Computed values

dissociation of adsorbed cyclo[C(CHC)CCCHCHCH] into cyclo[C(CC)CCCHCHCH]* and H* on Mo(321) was studied in harmonic transition-state theory on rev-vdW-DF2 (remark: this method missed its lab check on barriers), where its log10(k$_1$/s⁻¹), forward step, T = 200 °C equals 3.6, its log10(k$_1$/s⁻¹), forward step, T = 300 °C equals 5.3, its log10(k$_1$/s⁻¹), forward step, T = 400 °C equals 6.5 and its log10 of the reverse reaction rate per site in s⁻¹ at unit coverages and 300 °C equals 2.7.
Within harmonic transition-state theory on optB88-vdW//rev-vdW-DF2, H$_2$(ads) → 2 H(ads) on Rh(111) with 9.9 preadsorbed O atoms per nm² (slab area 1.01 × 10⁻¹⁴ cm² per cell) (remark: the same calculation in rev-vdW-DF2 missed its lab check on clean surfaces' barriers; the layer rearranges into a higher form than its reference, and a lower one may exist; the search may have missed a lower arrangement of the layer; getting through the layer probably has a higher barrier) is found to have a log10(k$_1$/s⁻¹), forward step, T = 200 °C of 4.8, a log10(k$_1$/s⁻¹), forward step, T = 300 °C of 5.8, a log10(k$_1$/s⁻¹), forward step, T = 400 °C of 6.4, a log10 of the reverse reaction rate per site in s⁻¹ at unit coverages and 300 °C of 10.0 and a log10 γ (reaction probability per gas-phase collision with the surface, no blocking by the layer, 300 °C) of -5.8.
the reaction Ru(EtCp)(dmpd)* → Ru(EtCp)* + dmpd* on Ru(0001) precovered with 1.3 (EtCp) per nm² (1.59 nm² cell, dmpd: 2,4-dimethylpentadienyl) was studied in harmonic transition-state theory on r2SCAN+rVV10//rev-vdW-DF2 (remark: the same calculation in rev-vdW-DF2 missed its lab check on clean surfaces' barriers; only an estimate, as no saddle converged; may be too fast, as any rise to the separated fragments isn't counted), where its log10(k$_1$/s⁻¹), forward step, T = 200 °C equals -9.8, its log10(k$_1$/s⁻¹), forward step, T = 300 °C equals -5.7, its log10(k$_1$/s⁻¹), forward step, T = 400 °C equals -2.7 and its log10 γ (reaction probability per gas-phase collision with the surface, no blocking by the layer, 300 °C) equals -10.2.
NH$_2$* → NH* + H* on Ir(111) at a NH precoverage of 5.8 nm⁻² (slab area 1.03 × 10⁻¹⁴ cm² per cell) was studied in harmonic transition-state theory on rev-vdW-DF2 (remark: this method missed its lab check on clean surfaces' barriers), where its log10(k$_1$/s⁻¹), forward step, T = 200 °C equals 2.1, its log10(k$_1$/s⁻¹), forward step, T = 300 °C equals 4.1, its log10(k$_1$/s⁻¹), forward step, T = 400 °C equals 5.5 and its log10 of the reverse reaction rate per site in s⁻¹ at unit coverages and 300 °C equals 2.9.
the reaction Me-amd* → CH3NC(CH3)NCH2* + H* on Al/Ir-terminated IrAl(110) (Me-amd: N,N'-dimethylacetamidinate) was studied in harmonic transition-state theory on RPBE//rev-vdW-DF2, where its log10(k$_1$/s⁻¹), forward step, T = 200 °C equals 5.4, its log10(k$_1$/s⁻¹), forward step, T = 300 °C equals 6.7, its log10(k$_1$/s⁻¹), forward step, T = 400 °C equals 7.6 and its log10 of the reverse reaction rate per site in s⁻¹ at unit coverages and 300 °C equals 3.1.
Within harmonic transition-state theory on rev-vdW-DF2, the reaction H2O* + Cl* → HCl* + OH* on Ni/Si-terminated NiSi(111) (remark: this method missed its lab check on barriers) is found to have a log10 of the forward rate constant in site⁻¹ s⁻¹ at 200 °C and unit coverages of 8.9, a log10 of the forward rate constant in site⁻¹ s⁻¹ at 300 °C and unit coverages of 9.4, a log10 of the forward rate constant in site⁻¹ s⁻¹ at 400 °C and unit coverages of 9.9 and a log10 of the reverse reaction rate per site in s⁻¹ at unit coverages and 300 °C of 11.6.
the reaction Ta(N(CH3)2)2N* + H* → Ta(N(CH3)2)N* + HN(CH3)2* on N-terminated ε-TaN(10-11) was studied in harmonic transition-state theory on rev-vdW-DF2 (remark: this method missed its lab check on barriers; the saddle is only one stage's, and another may be higher; DFT didn't follow the whole path), where its log10 of the forward rate constant in site⁻¹ s⁻¹ at 200 °C and unit coverages equals -11.5, its log10 of the forward rate constant in site⁻¹ s⁻¹ at 300 °C and unit coverages equals -7.1, its log10 of the forward rate constant in site⁻¹ s⁻¹ at 400 °C and unit coverages equals -4.0 and its log10 of the reverse reaction rate per site in s⁻¹ at unit coverages and 300 °C equals 4.0.
CHCHCHCCH* → CHCHCCH* + CH* on Si-terminated IrSi(011) (lattice parameters b < a < c) was studied in harmonic transition-state theory on rev-vdW-DF2 (remark: this method missed its lab check on barriers), where its log10(k$_1$/s⁻¹), forward step, T = 200 °C equals -1.8, its log10(k$_1$/s⁻¹), forward step, T = 300 °C equals 0.8, its log10(k$_1$/s⁻¹), forward step, T = 400 °C equals 2.7 and its log10 of the reverse reaction rate per site in s⁻¹ at unit coverages and 300 °C equals 6.1.
loss of the F ligand from Al(CH$_3$CH(CH$_2$)CH$_3$)F* to form Al(CH$_3$CH(CH$_2$)CH$_3$)* and F* on Al-terminated gamma-TiAl(110) was studied in harmonic transition-state theory on r2SCAN+rVV10//rev-vdW-DF2 (remark: the same calculation in rev-vdW-DF2 missed its lab check on barriers; the slab's lower magnetic state isn't used), where its log10(k$_1$/s⁻¹), forward step, T = 200 °C equals 7.5, its log10(k$_1$/s⁻¹), forward step, T = 300 °C equals 8.5, its log10(k$_1$/s⁻¹), forward step, T = 400 °C equals 9.1 and its log10 of the reverse reaction rate per site in s⁻¹ at unit coverages and 300 °C equals 11.4.
the reaction H2* + I* → HI* + H* on Si-terminated hexagonal MoSi2(10-11) was studied in harmonic transition-state theory on RPBE//rev-vdW-DF2 (remark: the surface itself rearranges; DFT didn't follow the whole path), where its log10 of the forward rate constant in site⁻¹ s⁻¹ at 200 °C and unit coverages equals -2.7, its log10 of the forward rate constant in site⁻¹ s⁻¹ at 300 °C and unit coverages equals -0.5 and its log10 of the forward rate constant in site⁻¹ s⁻¹ at 400 °C and unit coverages equals 1.0.
the surface reaction CCO_ads → C2_ads + O_ads on single-crystal Ni(111) was studied in harmonic transition-state theory on optB88-vdW//rev-vdW-DF2 (remark: the same calculation in rev-vdW-DF2 missed its lab check on barriers), where its log10(k$_1$/s⁻¹), forward step, T = 200 °C equals -12.4, its log10(k$_1$/s⁻¹), forward step, T = 300 °C equals -8.2, its log10(k$_1$/s⁻¹), forward step, T = 400 °C equals -5.2 and its log10 of the reverse reaction rate per site in s⁻¹ at unit coverages and 300 °C equals -2.1.
Within harmonic transition-state theory on optB88-vdW//rev-vdW-DF2, the reaction SiN(CH3)2* → N(CH3)2* + Si* on Si/Ti-terminated C54-TiSi2(131) (axes a < b < c) (remark: the same calculation in rev-vdW-DF2 missed its lab check on barriers) is found to have a log10(k$_1$/s⁻¹), forward step, T = 200 °C of 10.4, a log10(k$_1$/s⁻¹), forward step, T = 300 °C of 10.9, a log10(k$_1$/s⁻¹), forward step, T = 400 °C of 11.3 and a log10 of the reverse reaction rate per site in s⁻¹ at unit coverages and 300 °C of 9.5.
Within harmonic transition-state theory on RPBE//rev-vdW-DF2, CH$_2$CN* → CH$_2$* + CN* on Ni-terminated δ-Ni$_2$Si(100) (lattice parameters b < a < c) is found to have a log10(k$_1$/s⁻¹), forward step, T = 200 °C of 0.0, a log10(k$_1$/s⁻¹), forward step, T = 300 °C of 2.2, a log10(k$_1$/s⁻¹), forward step, T = 400 °C of 3.7 and a log10 of the reverse reaction rate per site in s⁻¹ at unit coverages and 300 °C of 5.9.
the surface dissociation step CH$_3$NHCCH* + * → CH$_3$NCCH* + H* on Al/Co-terminated CoAl(110) was studied in harmonic transition-state theory on rev-vdW-DF2 (remark: this method missed its lab check on barriers), where its log10(k$_1$/s⁻¹), forward step, T = 200 °C equals 6.1, its log10(k$_1$/s⁻¹), forward step, T = 300 °C equals 7.3, its log10(k$_1$/s⁻¹), forward step, T = 400 °C equals 8.1, its log10 of the reverse reaction rate per site in s⁻¹ at unit coverages and 300 °C equals 5.5 and its log10 of the reaction probability per incident gas molecule at 300 °C equals 0.0.
the surface dissociation step SiHCl$_2$* + * → SiHCl* + Cl* on Co/Si-terminated CoSi(100) was studied in harmonic transition-state theory on optB88-vdW//rev-vdW-DF2 (remark: the same calculation in rev-vdW-DF2 missed its lab check on barriers), where its log10(k$_1$/s⁻¹), forward step, T = 200 °C equals 10.6, its log10(k$_1$/s⁻¹), forward step, T = 300 °C equals 11.0, its log10(k$_1$/s⁻¹), forward step, T = 400 °C equals 11.3 and its log10 of the reverse reaction rate per site in s⁻¹ at unit coverages and 300 °C equals 11.8.
the surface reaction CH$_3$CCHC_ads → CH$_2$CCHC_ads + H_ads on single-crystal Co(0001) was studied in harmonic transition-state theory on optB88-vdW//rev-vdW-DF2 (remark: the same calculation in rev-vdW-DF2 missed its lab check on barriers), where its log10(k$_1$/s⁻¹), forward step, T = 200 °C equals 8.3, its log10(k$_1$/s⁻¹), forward step, T = 300 °C equals 9.1, its log10(k$_1$/s⁻¹), forward step, T = 400 °C equals 9.6 and its log10 of the reverse reaction rate per site in s⁻¹ at unit coverages and 300 °C equals 8.7.